We ran r²SCAN+rVV10 on triclinic K2GeSe3 (P-1) and found that its bulk modulus is 18 GPa.
We ran r2SCAN on tetragonal Nb4VRh5 (P4/mmm) and found that its bulk modulus is 237 GPa.